According to EV93, W5Al (space group P4/mmm) has a computed band gap of 0.00 eV.
At the hybrid DFT (HSE06) level, Sc2AlF9 (space group P-3m1) shows a computed band gap of 8.93 eV.
According to r2SCAN+D3(BJ)-ATM, ZnS (space group P42/mnm) has a computed band gap of 2.90 eV. In experiments on ZnS (zinc blende, F-43m), the band gap is 3.68 eV (direct, bulk).
At the HSE12 level, tetragonal SiS2 (space group I-42d) (+3.38% shear strain between [110] and [001]) shows a computed band gap of 4.54 eV.